Calculated properties

Within r2SCAN, pyrite-type osmium diselenide is found to have a crystal cohesive energy of 4.66 eV/atom. Experimentally, it has a cohesive energy of 4.42 eV per atom (heats of formation).

Pd2TiIn (Fm-3m) was studied in r2SCAN, where its crystal cohesive energy equals 4.43 eV/atom.

Within r2SCAN+rVV10, LuNi2B2C (I4/mmm) is found to have a crystal cohesive energy of 6.35 eV/atom.

rock-salt PbSe (Fm-3m) (on the r2SCAN+rVV10 structure) was studied in AFQMC, where its crystal cohesive energy equals 3.56 eV/atom. In the lab, it shows a cohesive energy of 523 kJ/mol (heats of formation).

monoclinic Rb2CO3 (rubidium carbonate) (P21/c, #14) was studied in r2SCAN, where its crystal cohesive energy equals 4.81 eV/atom.

CoSb3 (Im-3) was studied in r2SCAN, where its crystal cohesive energy equals 3.23 eV/atom.

tetragonal Na2MnGe2Se6 (I4/mcm, #140) was studied in r2SCAN, where its crystal cohesive energy equals 3.33 eV/atom.

Within r2SCAN, spinel zinc cobaltite is found to have a crystal cohesive energy of 4.68 eV/atom.

Within r2SCAN+rVV10, trirutile-type nickel tantalate is found to have a crystal cohesive energy of 7.04 eV/atom.

1T-hafnium ditelluride was studied in r2SCAN, where its crystal cohesive energy equals 4.63 eV/atom.

ferruccite (sodium fluoroborate) (Cmcm, #63) was studied in r2SCAN+rVV10, where its crystal cohesive energy equals 5.04 eV/atom.

Within r2SCAN, cubic LiZnP (lithium zinc phosphide) (F-43m, #216) is found to have a crystal cohesive energy of 2.80 eV/atom.

AlBr3 (P21/c) was studied in r2SCAN, where its crystal cohesive energy equals 3.15 eV/atom. In the lab, AlBr3 (P21/c) shows a cohesive energy of 2.95 eV per atom (heats of formation).

Within RPA, cubic cadmium fluoride (structure relaxed at the r²SCAN level) is found to have a crystal cohesive energy of 3.19 eV/atom. In the lab, it shows a cohesive energy of 229.8 kcal/mol, or 3.322 eV per atom.

Within r2SCAN, trigonal PtSe2 (platinum diselenide) (P-3m1, #164) is found to have a crystal cohesive energy of 4.03 eV/atom.

Within r2SCAN, monoclinic CaB4O7 (calcium tetraborate) (P21/c, #14) is found to have a crystal cohesive energy of 6.66 eV/atom.

Within r2SCAN, hexagonal gallium nitride is found to have a crystal cohesive energy of 4.44 eV/atom. Measurements on it find a cohesive energy of 901 kJ/mol (heats of formation).

Cs2NaBiCl6 (Fm-3m) was studied in r2SCAN+rVV10, where its crystal cohesive energy equals 3.25 eV/atom.

α-sodium metavanadate (structure relaxed at the r²SCAN level) was studied in diffusion Monte Carlo, where its crystal cohesive energy equals 5.12 eV/atom.

orthorhombic Sr(OH)2 (strontium hydroxide) (Pnma, #62) (structure relaxed at the r²SCAN level) was studied in diffusion Monte Carlo, where its crystal cohesive energy equals 4.39 eV/atom.

ceria (CeO2) (Fm-3m) was studied in r2SCAN+rVV10, where its crystal cohesive energy equals 7.12 eV/atom.

Within r2SCAN, SrTa2O6 (Pnma) is found to have a crystal cohesive energy of 7.16 eV/atom.

Within RPA, hexagonal Ti5Ge3 (P63/mcm, #193) (structure relaxed at the r²SCAN level) is found to have a crystal cohesive energy of 5.04 eV/atom.

matlockite-type lanthanum oxychloride was studied in r2SCAN+rVV10, where its crystal cohesive energy equals 6.38 eV/atom.